originally adsorbate-free β-Si3N4(10-10) following uptake of 9.1 H atoms nm⁻² (surface area of 1.32 nm² per cell) was studied in r2SCAN+rVV10 (remark: a rebuilt layer, which a real surface needn't reach; from a provisional projection), where its mean ICOHP of the intact back bonds to Si before the modification (surface N bonded to 1 H of the added atoms) equals -10.63 eV and its mean ICOHP of the intact back bonds to Si after the modification (surface N bonded to 1 H of the added atoms) equals -8.35 eV.